First-principles data

Formula; Space group; Case; Theory; Remark; Result
B1 yttrium(III) nitride(001) surface; -; 7.3 Å thick film; SCAN; doubtful: it includes the strain energy of another functional's geometry; surface energy γ 1.15 J m⁻²
HfSSe; P2/m; sheet, 2 layers; PBE+D3(BJ); -; electron affinity (EA) 5.22 eV
S2Se2TeZn5(100) surface; Imm2; 6.0 Å thick film; r2SCAN+D3(BJ); -; calculated minimum direct energy gap 1.913 eV
Co3Mn(110) surface; Pmmm; 8.1 Å thick film; DFT-PBEsol; -; "DOS near EF (about ±0.2 eV) 1.425 states/eV per atom; spin polarisation of the electronic states near the Fermi level -23.64 %; maximum local spin moment 3.533 μ_B"
CoFe2; -; (010)-oriented slab, slab thickness ca. 8 Å, Miller indices {110} referred to the underlying cubic lattice; DFT (LDA); -; "DOS near EF (about ±0.2 eV) 1.130 states/eV per atom; spin polarisation of the electronic states near the Fermi level -36.62 %; maximum local spin moment 2.558 μ_B"
O4SiSn; P-42_1m; In_Sn center, site fraction 1/4; DFT-r2SCAN; -; maximum local spin moment 0.156 μ_B
ZrSnS4; P2/m; sheet, 1 layer; PBE+D3(BJ); -; "mean NN distance 2.561 Å; thickness excluding van der Waals radii 2.950 Å; lattice parameter a 3.648 Å; unit-cell edge length b 6.401 Å"
Sr2PbO4-type dicadmium stannate; -; Al_Cd center, site fraction 1/8; DFT-PBEsol; -; "lattice parameter a 5.506 Å; unit-cell edge length b 9.941 Å; unit-cell parameter c 3.204 Å; mean dopant-site bond length (CN = 6) 2.046 Å; ΔV/V (per-atom volumes) -1.697 %"
NbS4Ta; P-6m2; P_S center (next to 3 Ta), site fraction 1/16; optB88-vdW; doubtful; DOS near EF (about ±0.4 eV) 0.617 states/eV per atom
O8Ti3V; Cmmm; -; DFT-r2SCAN; doubtful; DOS near EF (about ±0.4 eV) 0.158 states/eV per atom
AsCoNiP; Pmm2; -; DFT-PBEsol; -; DOS near EF (about ±0.4 eV) 0.584 states/eV per atom
Mg3STe2; P3m1; -; SevenNet-l3i5 (machine-learned potential); -; volume 30.4 Å³ per atom
In2NPSr4(010) surface; Amm2; 9.8 Å thick film; PET-OMat-S (machine-learned potential); -; surface energy γ 0.49 J m⁻²
CInLaNb; P6_3mc; Al_In center, Al doping level: 25%; DFT-PBE; -; DOS near EF (about ±0.4 eV) 0.666 states/eV per atom
CrMo3N4(11-20) surface; P-6m2; 5.6 Å thick film; DFT (LDA); doubtful: it includes the strain energy of another functional's geometry; surface energy γ 2.86 J m⁻²
SSe2TeW2; Cm; -; HSE06@PBE; -; calculated minimum direct energy gap 1.639 eV